Calculations on a (10-10)-oriented surface of YbZnSn (P63mc) (4.0-Å-thick slab) with GGA-PBEsol yield a specific surface energy of 1.15 J/m². With SevenNet-l3i5 (machine-learned potential), we obtain for a (100)-oriented surface of MgAg2GeTe4 (I-42m) (12.7-Å-thick slab) a specific surface energy of 0.28 J/m². With r²SCAN, we obtain for a (11-20)-oriented surface of HgZn3STe3 (P3m1) (6.4-Å-thick slab) a specific surface energy of 0.16 J/m². Calculations on the (11-20) surface of V4AuAsN2 (P-6m2) (7.5 Å film) with HSE (remark: doubtful: it includes the strain energy of another functional's geometry) yield a specific surface energy of 1.64 J/m². Calculations on the (100) surface of PdIn2 (Fddd) (8.2 Å film) with r²SCAN yield a specific surface energy of 0.77 J/m². Calculations on a (10-11)-oriented surface of yttrium disilicide (P6/mmm) (7.8-Å-thick slab) with MS-PBEl (remark: doubtful: it includes the strain energy of another functional's geometry) yield a specific surface energy of 0.50 J/m². Calculations on a (110)-oriented surface of Ta4W3Mo4 (C2/m) (8.9-Å-thick slab) with r²SCAN yield a specific surface energy of 3.20 J/m². Calculations on a (11-20)-oriented surface of BaSr2Ca4 (P3m1) (10.0-Å-thick slab) with AM05 (remark: doubtful: it includes the strain energy of another functional's geometry) yield a specific surface energy of 0.64 J/m². With HSEsol, we obtain for the (100) surface of alpha-WB (I41/amd) (7.8 Å film) (remark: doubtful: it includes the strain energy of another functional's geometry) a specific surface energy of 4.29 J/m². Calculations on a (101)-oriented surface of V5Cr4Zn (P4/mmm) (5.7-Å-thick slab) with r²SCAN yield a specific surface energy of 3.12 J/m². With MACE-MPA-0 (machine-learned potential), we obtain for a (100)-oriented surface of FeRhCu2 (I-4m2) (5.5-Å-thick slab) a specific surface energy of 1.66 J/m². With r²SCAN, we obtain for the (110) surface of HfAlC2 (P4/mmm) (13.5 Å film) a specific surface energy of 1.33 J/m².